Computed values

CaVO₂ (space group R-3m, #166), temperature: 300 K by r²SCAN+U -> lattice thermal conductivity along the a axis 33 W/m-K, phonon thermal conductivity along b 33 W/m-K, lattice thermal conductivity κ_l in the c direction 27 W/m-K
ZnInAlO₄ (space group Cmcm, #63), temperature: 600 K by r2SCAN meta-GGA -> lattice thermal conductivity (k_L) 7.8 W/m-K, lattice thermal conductivity without isotope scattering 7.9 W/m-K, lattice thermal conductivity κ_L for 100 nm grains 5.2 W/m-K, lattice thermal diffusivity 2.4 mm²/s, C_V 3.30 MJ/(m³ K), anharmonic phonon line width in % of frequency (heat-capacity-weighted average) 3.4
MgS₂ (space group Pa-3, #205), temperature: 600 K by r2SCAN meta-GGA -> lattice thermal conductivity (k_L) 5.4 W/m-K, lattice thermal conductivity without isotope scattering 5.5 W/m-K, lattice thermal conductivity κ_L for 100 nm grains 4.4 W/m-K, lattice thermal diffusivity 2.6 mm²/s, C_V 2.11 MJ/(m³ K), anharmonic phonon line width in % of frequency (heat-capacity-weighted average) 3.3
K2Sb4O11 (space group C2/m), at 300 K by r2SCAN meta-GGA -> lattice thermal conductivity along the a axis 0.77 W/m-K, phonon thermal conductivity along b 1.1 W/m-K, lattice thermal conductivity κ_l in the c direction 1.0 W/m-K
IrIn3 (space group Pnma), at 300 K by r2SCAN meta-GGA (remark: metallic, and in good metals electrons carry most of the heat; the lattice part leaves out scattering by electrons, so may be too high) -> lattice thermal conductivity along the a axis 2.0 W/m-K, phonon thermal conductivity along b 2.5 W/m-K, lattice thermal conductivity κ_l in the c direction 1.8 W/m-K
MgFeCrO₄ (space group P4₁22, #91), temperature: 300 K by r²SCAN+U -> lattice thermal conductivity along the a axis 27 W/m-K, phonon thermal conductivity along b 27 W/m-K, lattice thermal conductivity κ_l in the c direction 29 W/m-K
Na₂Cu₂TeO₆ (space group C2/m, #12), temperature: 600 K by r2SCAN meta-GGA -> lattice thermal conductivity (k_L) 3.3 W/m-K, lattice thermal conductivity without isotope scattering 3.3 W/m-K, lattice thermal conductivity κ_L for 100 nm grains 2.7 W/m-K, lattice thermal diffusivity 1.0 mm²/s, C_V 3.16 MJ/(m³ K), anharmonic phonon line width in % of frequency (heat-capacity-weighted average) 4.3
MnPS₃ (space group C2/m, #12), temperature: 600 K by r²SCAN+rVV10 -> lattice thermal conductivity along the a axis 3.3 W/m-K, phonon thermal conductivity along b 3.0 W/m-K, lattice thermal conductivity κ_l in the c direction 1.2 W/m-K
BaCaMgSbAs (space group Cmc2₁, #36), temperature: 600 K by r²SCAN+rVV10 -> lattice thermal conductivity along the a axis 1.2 W/m-K, phonon thermal conductivity along b 0.86 W/m-K, lattice thermal conductivity κ_l in the c direction 1.2 W/m-K
Gd₂GeCl₂ (space group P-3m1, #164), temperature: 600 K by r²SCAN+rVV10 -> lattice thermal conductivity along the a axis 3.9 W/m-K, phonon thermal conductivity along b 3.9 W/m-K, lattice thermal conductivity κ_l in the c direction 0.49 W/m-K
CsTi2Cl7 (space group P2/c), at 300 K by r²SCAN+U+rVV10 -> lattice thermal conductivity (k_L) 0.97 W/m-K, lattice thermal conductivity without isotope scattering 0.98 W/m-K, lattice thermal conductivity κ_L for 100 nm grains 0.80 W/m-K, lattice thermal diffusivity 0.65 mm²/s, C_V 1.49 MJ/(m³ K), anharmonic phonon line width in % of frequency (heat-capacity-weighted average) 2.8
zinc-blende BP (space group F-43m), at 600 K by r2SCAN meta-GGA -> lattice thermal conductivity (k_L) 190 W/m-K, lattice thermal conductivity without isotope scattering 200 W/m-K, lattice thermal conductivity κ_L for 100 nm grains 71 W/m-K, lattice thermal diffusivity 62 mm²/s, C_V 3.03 MJ/(m³ K), anharmonic phonon line width in % of frequency (heat-capacity-weighted average) 0.40